Computed values

Compound; Space group; System; Functional; Refractive index n at 589 nm with SOC (below the direct band gap); Optical birefringence at λ = 589 nm (spin-orbit interaction included, provided ħω is below the direct bandgap)
monoclinic CsRbO; C2/m, No. 12; gap: HSE06, wavelength: 589, thickness: 500; r2SCAN with spin-orbit coupling, by independent particles and with the shift to HSE06's gap, at 589 nm; 2.07; 0.101
α-PbF₂; Pnma, No. 62; gap: HSE06, wavelength: 589, thickness: 500; PBE with spin-orbit coupling, by independent particles and with the shift to HSE06's gap, at 589 nm; 1.98; 0.021
tetragonal NaLuO₂; I4₁/amd, No. 141; gap: HSE06, wavelength: 589, thickness: 500; PBE with spin-orbit coupling, by independent particles and with the shift to HSE06's gap, at 589 nm; 1.92; 0.026